PBEsol+D3 gives C8H12P4 (P-1) (remark: doubtful) a mean electron effective mass of 2.46 m_e.
rev-vdW-DF2 gives Y2CBrCl (Cm) (Cm order) (remark: doubtful) a mean electron effective mass of 0.50 m_e.
DFT (PBEsol) gives CdCs₂GeO₄ (No. 82) a mean electron effective mass of 0.36 m_e.
r2SCAN meta-GGA predicts that HfMo₄O₁₆Zr (No. 5) (+1% biaxial strain in the (001) plane, other dimensions held) has a mean electron effective mass of 1.64 m_e.
DFT (PBEsol) gives AsAu₂Cs₄P (No. 38) a mean electron effective mass of 0.38 m_e.
DFT (PBEsol) predicts that orthorhombic tantalum(V) nitride (-3% uniaxial strain along [100]) has a mean electron effective mass of 0.39 m_e.
DFT (PBEsol) predicts that In₂SSe₂ (No. 9) has a mean electron effective mass of 0.13 m_e.
r2SCAN meta-GGA predicts that Sc6WO12 (R-3) (+2% uniaxial strain along [1-100]) (remark: doubtful) has a mean electron effective mass of 4.57 m_e.
DFT (PBEsol) predicts that Cd6TeS5 (P31m) has a mean electron effective mass of 0.10 m_e.
DFT-LDA predicts that Ba₂NbO₆Tl (No. 148) (+1.6% uniaxial strain along [0001]) has a mean electron effective mass of 0.34 m_e.
GLLB-SC predicts that C₆H₆N₂O₄S (No. 9) (at 1.5 GPa) (remark: doubtful) has a mean electron effective mass of 6.55 m_e.
LMBJ predicts that BaHfO₈Sb₂ (No. 12) has a mean electron effective mass of 0.68 m_e.
rVV10 gives C₆H₆In₂Cl₂Se₄ (No. 2) (at 1 GPa) a mean electron effective mass of 0.94 m_e.
HSE06 hybrid DFT predicts that Li₂Rb₂Te₄Zr (No. 21) has a mean electron effective mass of 0.97 m_e.
r2SCAN+D3(BJ) gives CS₂ (carbon disulfide) (No. 136) (remark: doubtful) a mean electron effective mass of 1.52 m_e.
DFT (PBEsol) predicts that GaAl4AsSb4 (Imm2) has a mean electron effective mass of 0.08 m_e.
DFT-LDA gives C₄H₂N₁₀O₇ (No. 7) (remark: doubtful) a mean electron effective mass of 7.66 m_e.
DFT (PBEsol) gives HgPb₃S₅Sn (No. 160) a mean electron effective mass of 0.17 m_e.
r2SCAN meta-GGA predicts that CaIn₂O₆Si (No. 9) (-2.4% biaxial strain in the (001) plane) has a mean electron effective mass of 0.37 m_e.
r2SCAN+D3(BJ) gives Mo₃S₆Se₂W (No. 44) a mean electron effective mass of 0.62 m_e.
mBJ predicts that CsH₄PdRb (No. 119) (remark: doubtful) has a mean electron effective mass of 1.60 m_e.
rVV10 predicts that C₄H₁₂Cl₂PtS₂ (No. 14) has a mean electron effective mass of 1.21 m_e.
HSE06 hybrid DFT gives Br₂Ca₃ClP (No. 123) (on the lattice of Ca3AsClBr2) a mean electron effective mass of 0.43 m_e.
r2SCAN+D3(BJ) predicts that C₈H₈Br₄ (No. 14) (+2.25% biaxial strain in the (001) plane) (remark: doubtful) has a mean electron effective mass of 2.53 m_e.
DFT (PBEsol) gives LiNaSSe₃V₂ (No. 12) (+3% biaxial strain in the (001) plane, other dimensions held) (remark: doubtful: the gap is so narrow that the bands may be inverted) a mean electron effective mass of 0.84 m_e.
HISS predicts that Ag₂AlGaSe₆Zn₂ (No. 1) (-4.5% uniaxial strain along [010]) has a mean electron effective mass of 0.16 m_e.
r2SCAN meta-GGA gives CdPb₂SnTe₄ (No. 166) a mean electron effective mass of 0.13 m_e.
r2SCAN+D3(BJ) predicts that C₆H₆N₂O₂Te (No. 2) (+1% biaxial strain in the (001) plane) has a mean electron effective mass of 2.05 m_e.
r2SCAN-L predicts that carbon dioxide-III (No. 64) (+1.2% uniaxial strain along [100]) has a mean electron effective mass of 0.74 m_e.
r2SCAN+D4 predicts that C6H10S6 (C2) (at 6 GPa) has a mean electron effective mass of 1.47 m_e.
WC gives Cd₄HgS₂Te₃ (No. 8) (remark: doubtful: the gap is so narrow that the bands may be inverted) a mean electron effective mass of 0.04 m_e.
N12 predicts that BrC₆I₂N₃O₆ (No. 5) (remark: doubtful) has a mean electron effective mass of 5.92 m_e.